DFT results

Within DFT (LDA), polar orthorhombic (Pca21) HfO2 ((011) film at -3% biaxial strain, lowest unconstrained path found for polarization reversal in 32 formula units) (remark: not checked against measurements; the path passes a structure below both polar states) is found to have a switching barrier of 17.5 meV per formula unit. Within DFT (LDA), Hf0.5Zr0.5O2 (polar orthorhombic, Pca2_1) co-doped with Al on 6.25% and Ce on 3.12% of cation sites, with charge-compensating vacancies on 1.56% of the O sublattice (zero pressure, single Zr15Hf14Al2CeO63 SQS realization, lowest switching path found with all atoms free to move independently, 32 f.u.) (remark: not checked against measurements) is found to have a switching barrier of 25.0 meV per formula unit. Within DFT (LDA), vacancy-compensated Mg-doped Pca2₁ HfO2, Mg on 3.12% of cation sites and vacancies on 1.56% of O sites ((111) film, in-plane biaxial strain -2%, a single quasi-random Hf31MgO63 configuration, best (lowest) unconstrained path found for reversing P in 32 f.u.) (remark: not checked against measurements) is found to have a switching barrier of 29.5 meV per formula unit. polar orthorhombic (Pca21) HfO2 with Ce on 6.25% of the cation sites (stress-free, one quasi-random Hf30Ce2O64 cell, uniform polarization reversal through the tetragonal structure) was studied in DFT (r2SCAN) (remark: not checked against measurements), where its switching barrier equals 72.1 meV per formula unit, its energy of the reversed state relative to the start, with the dopants left in place equals 3.2 meV per formula unit and its spontaneous polarization (half the charge switched along c) equals 49.7 μC/cm². Within DFT (LDA), polar o-ZrO2 with 6.25% of the cations replaced by La, placed by filling adjacent cation planes normal to its b axis in turn, and 1.56% of the O sites vacant for compensation (unstressed, Zr30La2O63 simulation cell, uniform polarization switching through a tetragonal intermediate structure) (remark: not checked against measurements) is found to have a switching barrier of 36.5 meV per formula unit, an energy of the reversed state relative to the start, with the dopants left in place of 21.1 meV per formula unit and a spontaneous polarization (half the charge switched along c) of 49.0 μC/cm². polar orthorhombic (Pca21) Hf0.5Zr0.5O2 with La on 6.25% of the cation sites and compensating vacancies on 1.56% of the O sites ((001) film at +1% biaxial strain, one quasi-random Hf15Zr15La2O63 cell, lowest unconstrained path found for polarization reversal in 32 formula units) was studied in HSE06 on r2SCAN+rVV10 geometries (remark: not checked against measurements), where its switching barrier equals 12.6 meV per formula unit. Within r2SCAN+rVV10, vacancy-compensated Sb-doped Pca2₁ Hf0.5Zr0.5O2, Sb on 6.25% of cation sites and vacancies on 1.56% of O sites (fully relaxed, one Hf15Zr15Sb2O63 SQS, uniform shift-across (SA) switching path through Pbcm, O passing through the cation planes) (remark: not checked against measurements) is found to have a switching barrier of 147.1 meV per formula unit, an energy of the reversed state relative to the start, with the dopants left in place of 1.2 meV per formula unit and a spontaneous polarization (half the charge switched along c) of 69.2 μC/cm². polar orthorhombic (Pca21) HfO2 with La on 12.5% of the cation sites and Mo on 6.25% of the cation sites (stress-free, one quasi-random Hf26La4Mo2O64 cell, uniform polarization reversal with oxygen crossing the cation planes, through Pbcm) was studied in DFT (PBEsol) (remark: not checked against measurements), where its switching barrier equals 160.5 meV per formula unit, its energy of the reversed state relative to the start, with the dopants left in place equals 1.6 meV per formula unit and its spontaneous polarization (half the charge switched along c) equals 74.5 μC/cm².